First-principles data

Ca3Ga2As2S2 (R-3m) was studied in HSE06, where its computed least direct gap equals 1.52 eV and its computed band gap with spin-orbit coupling equals 1.38 eV.